Calculated properties

At the r2SCAN+rVV10 level, amorphous Ta<sub>0.6</sub>Nb<sub>0.33</sub>Zr<sub>0.07</sub>O<sub>x</sub> (remark: a learned potential made the glass; this method failed its lab check; its conductivities tend to be low) shows a harmonic (Allen-Feldman) thermal conductivity at 100 K of 0.356 W/(m K), a harmonic (Allen-Feldman) thermal conductivity at 150 K of 0.479 W/(m K), a harmonic (Allen-Feldman) thermal conductivity at 200 K of 0.567 W/(m K), a harmonic (Allen-Feldman) thermal conductivity at 250 K of 0.630 W/(m K), a harmonic (Allen-Feldman) thermal conductivity at 400 K of 0.740 W/(m K) and a harmonic (Allen-Feldman) thermal conductivity at 500 K of 0.776 W/(m K). According to r2SCAN+rVV10, amorphous indium zinc oxide (In<sub>0.55</sub>Zn<sub>0.45</sub>O<sub>1.275</sub>) (remark: a learned potential made the glass; this method failed its lab check; its conductivities tend to be low) has a harmonic (Allen-Feldman) thermal conductivity at 100 K of 0.460 W/(m K), a harmonic (Allen-Feldman) thermal conductivity at 150 K of 0.595 W/(m K), a harmonic (Allen-Feldman) thermal conductivity at 200 K of 0.686 W/(m K), a harmonic (Allen-Feldman) thermal conductivity at 250 K of 0.747 W/(m K), a harmonic (Allen-Feldman) thermal conductivity at 400 K of 0.837 W/(m K) and a harmonic (Allen-Feldman) thermal conductivity at 500 K of 0.863 W/(m K). According to r2SCAN+rVV10, amorphous Ge–Se–S (43 at.% Ge, 40 at.% Se and 17 at.% S) (remark: a learned potential made the glass; this method failed its lab check; its conductivities tend to be low) has a harmonic (Allen-Feldman) thermal conductivity at 600 K of 0.198 W/(m K). According to r2SCAN+rVV10, amorphous Hf<sub>0.31</sub>Ti<sub>0.27</sub>Zr<sub>0.27</sub>Y<sub>0.15</sub>O<sub>x</sub> (remark: a learned potential made the glass; this method failed its lab check; its conductivities tend to be low) has a harmonic (Allen-Feldman) thermal conductivity at 100 K of 0.445 W/(m K), a harmonic (Allen-Feldman) thermal conductivity at 150 K of 0.636 W/(m K), a harmonic (Allen-Feldman) thermal conductivity at 200 K of 0.777 W/(m K), a harmonic (Allen-Feldman) thermal conductivity at 250 K of 0.878 W/(m K), a harmonic (Allen-Feldman) thermal conductivity at 400 K of 1.04 W/(m K) and a harmonic (Allen-Feldman) thermal conductivity at 500 K of 1.09 W/(m K). According to r2SCAN+rVV10, amorphous Sb5Se95 (remark: a learned potential made the glass; this method failed its lab check; its conductivities tend to be low) has a harmonic (Allen-Feldman) thermal conductivity at 100 K of 0.119 W/(m K), a harmonic (Allen-Feldman) thermal conductivity at 150 K of 0.124 W/(m K), a harmonic (Allen-Feldman) thermal conductivity at 200 K of 0.126 W/(m K), a harmonic (Allen-Feldman) thermal conductivity at 250 K of 0.127 W/(m K), a harmonic (Allen-Feldman) thermal conductivity at 400 K of 0.128 W/(m K) and a harmonic (Allen-Feldman) thermal conductivity at 500 K of 0.128 W/(m K). According to r2SCAN+rVV10, amorphous Al-Hf-Si-O-N (cation ratio Al:Hf:Si = 58:27:15, N/(N+O) = 0.5) (remark: a learned potential made the glass; this method failed its lab check; its conductivities tend to be low) has a harmonic (Allen-Feldman) thermal conductivity at 600 K of 1.10 W/(m K). According to r2SCAN+rVV10, amorphous Ge–Te–Se (23 at.% Ge, 40 at.% Te and 37 at.% Se) (remark: a learned potential made the glass; this method failed its lab check; its conductivities tend to be low) has a harmonic (Allen-Feldman) thermal conductivity at 600 K of 0.124 W/(m K). According to r2SCAN+rVV10, amorphous Si<sub>0.5</sub>C<sub>0.319</sub>N<sub>0.181</sub>:H (6 at.% H, density 2.497 g/cm³) (remark: a learned potential made the glass; this method failed its lab check; its conductivities tend to be low) has a harmonic (Allen-Feldman) thermal conductivity at 600 K of 1.33 W/(m K).